Computed values

YZn₅ (101̄1) (P6/mmm, no. 191) (outermost layer half a layer of Zn, subsurface Zn and YZn₂) was studied in r²SCAN, where its E_surf equals 1.37 J/m2.
A chemically disordered alloy of Mo₀.₂₅Rh₀.₇₅O₂ (P4₂/mnm, no. 136) was studied in r2SCAN+U, where its volume per atom equals 10.6 Å³ per atom.
The (11-3) surface of NaNd2OsO6 (P21/c) (ending in O over 2 O, from the bulk band edges) was studied in HSE (remark: 4f levels left out), where its electron affinity equals 3.09 eV.
Within HSE, Ni substituting for Zn (Ni_Zn) in Zn₂VN₃ (Cmc2₁, no. 36) is found to have a charge-state transition level (+/0) referenced to the VBM of 0.57 eV and a charge-state transition level (+/0) under the CBM of 1.77 eV.
Within r2SCAN with HSE06 band edges, Sn substituting for Ga (SnGa) in LiGaSi₂O₆ clinopyroxene (C2/c, no. 15) (remark: The perfect crystal gains by a distortion that a defect or a carrier set off in another calculation, so it is probably unstable at 0 K, and these numbers are for the undistorted form) is found to have a charge-state transition level (+/-) referenced to the VBM of 5.07 eV and a charge-state transition level (+/-) under the CBM of 1.45 eV.
The (110) surface of Nb3Cr3N (Fd-3m) (ending in half a plane of Cr over Nb2Cr3N) was studied in r²SCAN, where its E_vac − EF equals 3.86 eV.
Within r²SCAN, ErAl₂Ge₂ (101̄0) (P3̄m1, no. 164) (outermost layer AlGe, subsurface AlGe) is found to have an E_vac − EF of 4.62 eV.
Within r²SCAN, Sc₅Ge₃S (101̄0) (P6₃/mcm, no. 193) (outermost layer ScGeS, subsurface Sc) is found to have an E_vac − EF of 4.24 eV.
Within PBE0, a vacancy on the O sublattice complexed with a H interstitial (V_O–Hᵢ) in disilicon dinitride oxide (Si₂N₂O) (Cmc2₁, no. 36) is found to have an association energy (positive = bound) for V_O⁰ + Hᵢ⁻ → (V_O-Hᵢ)⁻ of 0.96 eV and an association energy (positive = bound) for V_O⁻ + Hᵢ⁻ → (V_O-Hᵢ)²⁻ of 0.24 eV.
Within r2SCAN+U, the (011) face of lithium manganese sulfate (Li₂Mn(SO₄)₂) (P2₁/c, no. 14) (outermost layer O, subsurface Li, O, S and O, from the bulk band edges) is found to have an electron affinity of 1.97 eV.
N substituting for O (NO) in Na₃AgO₂ (Ibam, no. 72) was studied in HSE, where its charge-state transition level (0/-) referenced to the VBM equals 1.70 eV and its charge-state transition level (0/-) under the CBM equals 0.58 eV.
Within r2SCAN+U, the (001) surface of MgTi14O25 (C2/c) (ending in MgTi4O5 over 5 O, from the bulk band edges) is found to have an electron affinity of 2.04 eV.
Within r2SCAN with HSE06 band edges, a Sc antisite on the Te site (ScTe) in Sc(TeO₃)F (Pnna, no. 52) (at the chemical potential limit most favorable to the defect) is found to have a formation energy (charge +1, Fermi level at VBM) of 1.18 eV, a formation energy (charge 0, Fermi level at VBM) of 2.32 eV and a formation energy (charge -1, Fermi level at VBM) of 3.92 eV.
Within r2SCAN+rVV10 with HSE06 band edges, a H interstitial (Hᵢ) in KAuSe (Cmcm, no. 63) (at the chemical potential limit most favorable to the defect) is found to have an E_form (EF at midgap) of 1.89 eV.
Within r²SCAN, vacancy-mediated Cu diffusion on the Ta sublattice in rock-salt tantalum monocarbide is found to have a migration energy (Em) for three-dimensional transport of 4.06 eV and a highest saddle-point energy for solute jumps of 0.22 eV.
Within r2SCAN with HSE06 band edges, interstitial H in CaO2 (C2/c) (remark: further charges may be stable) is found to have a N_unpaired (q = 0) of 1 and a N_unpaired (q = -1) of 0.00.